Computed values

Ca2NiAl3 in #166; DFT-r2SCAN; bulk resistivity times mean free path along the axis where the product is largest: 14.6 ×10⁻¹⁶ Ω m²
Y5Ga2Te in I4/mcm; DFT-r2SCAN; bulk resistivity times mean free path along the axis where the product is largest: 41.6 ×10⁻¹⁶ Ω m²; transport spin polarisation: 44 %
BaPd3Bi2 in #12; DFT-r2SCAN; bulk resistivity times mean free path along the axis where the product is largest: 44.6 ×10⁻¹⁶ Ω m²
Y2ScPt3Si4 in #115; DFT-r2SCAN; bulk resistivity times mean free path along the axis where the product is largest: 60.7 ×10⁻¹⁶ Ω m²
Ag2Ga5Al4 in C2/m; DFT-r2SCAN; bulk resistivity times mean free path along the axis where the product is largest: 13.8 ×10⁻¹⁶ Ω m²
Ti2O (dititanium oxide) in #63; DFT-r2SCAN; bulk resistivity times mean free path along the axis where the product is largest: 35.3 ×10⁻¹⁶ Ω m²
Sc2HfZrN4 in #10; DFT-r2SCAN; bulk resistivity times mean free path along the axis where the product is largest: 11.7 ×10⁻¹⁶ Ω m²
HoAlGe in #63; DFT-r2SCAN; bulk resistivity times mean free path along the axis where the product is largest: 29.4 ×10⁻¹⁶ Ω m²
Li4Pr3Ge4 in Immm; DFT-r2SCAN; bulk resistivity times mean free path along the axis where the product is largest: 55.7 ×10⁻¹⁶ Ω m²
NiPd3Ge2 in Ibam; DFT-r2SCAN; bulk resistivity times mean free path along the axis where the product is largest: 37.7 ×10⁻¹⁶ Ω m²
MgHf5Rh6 in Immm; DFT-r2SCAN; bulk resistivity times mean free path along the axis where the product is largest: 23.4 ×10⁻¹⁶ Ω m²
ZrTiZnAl in #99; DFT-r2SCAN; bulk resistivity times mean free path along the axis where the product is largest: 29.4 ×10⁻¹⁶ Ω m²; transport spin polarisation: 6 %